Simulation summary

A neutral rhodium vacancy in Rh₃Ti₄ (space group R3̄) (28-atom cell) was studied in r2SCAN+D3(BJ)-ATM, where its density of states within about 0.4 eV of the Fermi energy equals 0.931 states/eV per atom.